DFT results

[BEEF-vdW] Ga3Al2Bi3Sb2 (space group C2), +2.4% biaxial strain in the (001) plane: energy relative to the unstrained cell = 7.630 meV/atom, mean in-plane stress, positive in tension = 1.581 GPa
[optB86b-vdW] orthorhombic ordered Ga0.75Al0.25P0.25As0.75 (space group Pmm2), -3% biaxial strain in the (001) plane: energy relative to the unstrained cell = 15.47 meV/atom, mean in-plane stress, positive in tension = -3.798 GPa
[r2SCAN] trigonal magnesium cadmium zinc selenide MgCd3Zn2Se6 (space group P3m1), +0.8% biaxial strain in the (11-20) plane: energy relative to the unstrained cell = 0.903 meV/atom, mean in-plane stress, positive in tension = 0.686 GPa
[PBEsol] tetragonal yttrium indium aluminum nitride YInAl2N4 (space group I-4), +4.5% biaxial strain in the (001) plane, other dimensions held: energy relative to the unstrained cell = 52.44 meV/atom, mean in-plane stress, positive in tension = 13.18 GPa
[PBEsol] LiAlI4 (space group I-4), -1.5% biaxial strain in the (100) plane, other dimensions held: energy relative to the unstrained cell = 0.970 meV/atom, mean in-plane stress, positive in tension = -0.280 GPa
[r2SCAN] Sr2IrH5 (space group I4mm), +2.4% uniaxial strain along [001]: energy relative to the unstrained cell = 2.127 meV/atom, uniaxial stress, positive in tension = 2.053 GPa
[r2SCAN+rVV10] alpha-PbO, +1.6% uniaxial strain along [100]: energy relative to the unstrained cell = 0.026 meV/atom, uniaxial stress, positive in tension = 0.029 GPa
[MACE-MPA-0 (machine-learned potential)] tetragonal LaCuAl2Ga intermetallic (space group I4mm), -3% biaxial strain in the (001) plane: energy relative to the unstrained cell = 13.72 meV/atom, mean in-plane stress, positive in tension = -3.852 GPa
[HISS+SOC] trigonal Mo4W5 intermetallic (space group P-3m1), +4.5% shear strain between [1-100] and [0001] (remark: doubtful): energy relative to the unstrained cell = 18.16 meV/atom
[SevenNet-0 (machine-learned potential)] tetragonal NiCuSn4 intermetallic (space group P4/mmm), +1.2% shear strain between [110] and [001]: energy relative to the unstrained cell = 0.098 meV/atom, shear stress = 0.117 GPa
[MACE-MPA-0 (machine-learned potential)] Ti6Nb4CoPd (space group I4/mmm), +1.5% biaxial strain in the (110) plane: energy relative to the unstrained cell = 1.494 meV/atom, mean in-plane stress, positive in tension = 0.993 GPa
[PET-OMat-S+D3(BJ) (machine-learned potential)] hexagonal LiO, -1% biaxial strain in the (11-20) plane: energy relative to the unstrained cell = 1.021 meV/atom, mean in-plane stress, positive in tension = -2.128 GPa
[r2SCAN] orthorhombic V2O5 (space group Pmmn), +1% biaxial strain in the (001) plane: energy relative to the unstrained cell = 2.184 meV/atom, mean in-plane stress, positive in tension = 2.746 GPa
[EAM (force field)] tetragonal Ta5Pd2 intermetallic (space group I4/mmm), +1.6% biaxial strain in the (001) plane: energy relative to the unstrained cell = 4.408 meV/atom, mean in-plane stress, positive in tension = 2.559 GPa
[PET-OMat-S (machine-learned potential)] tetragonal ScNbMoGa intermetallic (space group P4mm), +1% biaxial strain in the (110) plane, other dimensions held: energy relative to the unstrained cell = 2.912 meV/atom, mean in-plane stress, positive in tension = 2.539 GPa
[r2SCAN] CdZn3Se3Te (space group P3m1), +0.75% uniaxial strain along [11-20]: energy relative to the unstrained cell = 0.275 meV/atom, uniaxial stress, positive in tension = 0.458 GPa